Y2Au3Ga4Al [C222]; optB88-vdW; N(E) within ~0.4 eV of EF: 0.369 states/eV per atom
zinc-blende CdS [F-43m]; rVV10; incompressibility: 56 GPa; vs lab value: CdS (P63mc): bulk modulus 59 GPa
ordered LiBr0.5I0.5 [I-42d], (110) slab, 4.3 Å film; DFT-HSE06; calculated electronic band gap: 5.8 eV
FePt2 [P6_3/mmc]; DFT-PBEsol; heat of formation: -0.1 eV atom⁻¹